TaCuGe (P6₃/mmc) by r²SCAN => formation energy 0.00 eV per atom
Cu₂TiSnO₆ (Pmm2) by HSE06+D3(BJ) (remark: not the ground state) => formation energy -1.58 eV per atom